Calculated properties

Within hybrid DFT (HSE06), interstitial H near the interface of SiO2 on the polar faces of 4H-SiC (1.2 Å into the amorphous SiO2 from interface 1, the Si face, (0001), of 4H-SiC against SiO2, bonded to 1 C at charge +2, bonded to 1 Si at charge -1) (remark: one site in one model) is found to have a spin-only total magnetic moment of the supercell, charge state +1 of 0.00 Bohr magnetons, a shortest bond distance from the H atom, to a neighbouring C, charge state +1 of 1.098 Å and a partial charge of the hydrogen atom from intrinsic atomic orbitals, charge state +1 of 0.19 e.

an O vacancy near the interface of monoclinic HfO₂(001) on amorphous SiO₂ (d = 0.6 Å from interface 2 into a-SiO₂, first shell 1 Hf / 1 Si) was studied in hybrid DFT (HSE06) (remark: one site in one model), where its spin-only total magnetic moment of the supercell, charge state +1 equals 1 Bohr magnetons, its shortest Si–Hf separation across the vacancy, charge state +1 equals 3.67 Å and its largest Hirshfeld atomic magnetic moment, on Si, in charge state +1 equals 0.56 Bohr magnetons.